First-principles data

TiSTe (space group P2/m) was studied in rVV10 (remark: without LO-TO splitting), where its top zone-centre optical mode equals 336 cm⁻¹. Experimentally, CsPbBr3 (Pnma) has a = 5.874 Å (perovskite, on the paper's own axes) and a density of 4.87 g/cm³ (orthorhombic, 300 K). orthorhombic CsPbBr3 (space group Pnma) was studied in r2SCAN meta-GGA, where its lattice constant a equals 9.851 angstrom, its b equals 4.610 angstrom, its c-axis length equals 16.94 angstrom, its ρ equals 5.006 g/cm³ and its ⟨dNN⟩ equals 3.117 angstrom. Within OFR2, Ir6TaW (space group P-6m2) is found to have a theoretical VBM–CBM gap of 0.0 eV. FeGa3Ge2Sc3 (space group P-62m) was studied in SevenNet-l3i5 (machine-learned potential) (remark: without LO-TO splitting), where its top zone-centre optical mode equals 254 cm⁻¹. Within PET-OMat-S (machine-learned potential), NdNb2Al4 (space group I4/mmm) is found to have a VRH shear modulus G of 68.75 GPa, a Hill-averaged Young's modulus of 168.1 GPa, an elastic stiffness coefficient c11 of 197.2 GPa, an elastic stiffness coefficient c12 of 62.80 GPa, an elastic stiffness coefficient c13 of 54.61 GPa and an elastic stiffness coefficient c33 of 172.5 GPa. Within TASK, NbO8Rb3 (space group I-42m) is found to have a theoretical smallest valence-to-conduction band gap at the same k-point of 3.977 eV. Al2Ga3InN6 (space group C222) ((001) plane strained biaxially by -3%, remaining dimensions unchanged) was studied in HSE06 hybrid DFT, where its theoretical VBM–CBM gap equals 3.4 eV. Within PET-OMAD-S (machine-learned potential), AlCu2Pd4Y (space group R-3m) (remark: without LO-TO splitting) is found to have a top zone-centre optical mode of 357 cm⁻¹.